| crystal | symmetry | theory | formation energy from the elements [eV per atom] | experimental value |
|---|---|---|---|---|
| ZnMnO<sub>3</sub> | R-3, No. 148 | r2SCAN | -1.89 | - |
| Sc<sub>5</sub>SbSe<sub>4</sub> | Immm, No. 71 | r2SCAN | -1.66 | - |
| WMo<sub>2</sub>C<sub>3</sub> | P-62m, No. 189 | r2SCAN | -0.16 | - |
| TiV7C8 | Fm-3m | r2SCAN | -0.59 | - |
| CsTa7Ru8Ge2As4Te2 | R-3m | r²SCAN+rVV10 | -0.45 | - |
| Cd<sub>2</sub>CoTeO<sub>6</sub> | P2<sub>1</sub>/c, No. 14 | r2SCAN | -1.25 | - |
| AlSi<sub>12</sub>C<sub>12</sub>NH | P3m1, No. 156 | r²SCAN+rVV10 | -0.40 | - |
| Sr<sub>11</sub>EuBi<sub>12</sub>Cu<sub>12</sub>S<sub>36</sub> | Pm, No. 6 | r²SCANh | -1.09 | - |
| BeTe | Pnnm, No. 58 | r²SCAN+rVV10 | -0.38 | - |
| GeBr<sub>2</sub> | P-3m1, No. 164 | r²SCAN+D4 | -0.55 | - |
| Ba<sub>4</sub>TiBi<sub>4</sub> | C2/c, No. 15 | r²SCAN+rVV10 | -1.00 | - |
| Ac<sub>2</sub>Al<sub>9</sub> | I4/mmm, No. 139 | r2SCAN | -0.30 | - |
| HfZrAs2 | P-6m2 | r2SCAN | -1.24 | - |
| pyrite-type MgSe<sub>2</sub> | Pa-3, No. 205 | r2SCAN | -0.99 | - |
| Cu<sub>2</sub>S | I4<sub>1</sub>32, No. 214 | r2SCAN | -0.15 | Cu2S (α): formation enthalpy = -0.275 eV/atom (298.15 K) |
| Mg<sub>2</sub>TiSn<sub>2</sub>Se<sub>8</sub> | P2<sub>1</sub>2<sub>1</sub>2<sub>1</sub>, No. 19 | r2SCAN | -0.90 | - |